r2SCAN+rVV10 gives a-Ge5Sb58S37 (remark: a learned potential made the glass; this method failed its lab check; its conductivities tend to be low) an Allen–Feldman κ at 600 K of 0.165 W m⁻¹ K⁻¹.
r2SCAN+rVV10 gives amorphous 89TiO2·4.7Nb2O5·6.3PbO (remark: a learned potential made the glass; this method failed its lab check; its conductivities tend to be low) an Allen–Feldman κ at 100 K of 0.479 W m⁻¹ K⁻¹, an Allen–Feldman κ at 150 K of 0.707 W m⁻¹ K⁻¹, an Allen–Feldman κ at 200 K of 0.873 W m⁻¹ K⁻¹, an Allen–Feldman κ at 250 K of 0.993 W m⁻¹ K⁻¹, an Allen–Feldman κ at 400 K of 1.19 W m⁻¹ K⁻¹ and an Allen–Feldman κ at 500 K of 1.25 W m⁻¹ K⁻¹.
r2SCAN+rVV10 predicts that amorphous 53.4TiO2·41.9PbO·4.7Nb2O5 (remark: a learned potential made the glass; this method failed its lab check; its conductivities tend to be low) has an Allen–Feldman κ at 600 K of 0.771 W m⁻¹ K⁻¹.
r2SCAN+rVV10 gives amorphous Ta58La42 oxide (remark: a learned potential made the glass; this method failed its lab check; its conductivities tend to be low) an Allen–Feldman κ at 100 K of 0.376 W m⁻¹ K⁻¹, an Allen–Feldman κ at 150 K of 0.494 W m⁻¹ K⁻¹, an Allen–Feldman κ at 200 K of 0.580 W m⁻¹ K⁻¹, an Allen–Feldman κ at 250 K of 0.641 W m⁻¹ K⁻¹, an Allen–Feldman κ at 400 K of 0.742 W m⁻¹ K⁻¹ and an Allen–Feldman κ at 500 K of 0.774 W m⁻¹ K⁻¹.
r2SCAN+rVV10 gives amorphous 24.8Nb2O5·17Ta2O5·22.7TiO2·35.5TeO2 (remark: a learned potential made the glass; this method failed its lab check; its conductivities tend to be low) an Allen–Feldman κ at 600 K of 0.784 W m⁻¹ K⁻¹.
r2SCAN+rVV10 gives amorphous 40.4ZrO2·29.5HfO2·20.8TiO2·9.3La2O3 (remark: a learned potential made the glass; this method failed its lab check; its conductivities tend to be low) an Allen–Feldman κ at 600 K of 1.02 W m⁻¹ K⁻¹.
r2SCAN+rVV10 gives a-Si41B29N30 (at.%, density 2.800 g/cm³) (remark: a learned potential made the glass; this method failed its lab check; its conductivities tend to be low) an Allen–Feldman κ at 100 K of 0.442 W m⁻¹ K⁻¹, an Allen–Feldman κ at 150 K of 0.668 W m⁻¹ K⁻¹, an Allen–Feldman κ at 200 K of 0.825 W m⁻¹ K⁻¹, an Allen–Feldman κ at 250 K of 0.933 W m⁻¹ K⁻¹, an Allen–Feldman κ at 400 K of 1.10 W m⁻¹ K⁻¹ and an Allen–Feldman κ at 500 K of 1.16 W m⁻¹ K⁻¹.
r2SCAN+rVV10 gives amorphous 32.5Al2O3·30.1Ta2O5·29.3ZrO2·8.1SiO2 (remark: a learned potential made the glass; this method failed its lab check; its conductivities tend to be low) an Allen–Feldman κ at 600 K of 0.990 W m⁻¹ K⁻¹.
r2SCAN+rVV10 predicts that amorphous 67.4TiO2·25.7SiO2·7La2O3 (remark: a learned potential made the glass; this method failed its lab check; its conductivities tend to be low) has an Allen–Feldman κ at 600 K of 1.10 W m⁻¹ K⁻¹.
r2SCAN+rVV10 predicts that a-Si0.87Al0.13O0.175N1.173 (remark: a learned potential made the glass; this method failed its lab check; its conductivities tend to be low) has an Allen–Feldman κ at 600 K of 1.81 W m⁻¹ K⁻¹.
r2SCAN+rVV10 predicts that a-Ge40Te42Se18 (remark: a learned potential made the glass; this method failed its lab check; its conductivities tend to be low) has an Allen–Feldman κ at 600 K of 0.148 W m⁻¹ K⁻¹.
r2SCAN+rVV10 predicts that amorphous 46HfO2·39.1SiO2·14.9Al2O3 (remark: a learned potential made the glass; this method failed its lab check; its conductivities tend to be low) has an Allen–Feldman κ at 600 K of 0.879 W m⁻¹ K⁻¹.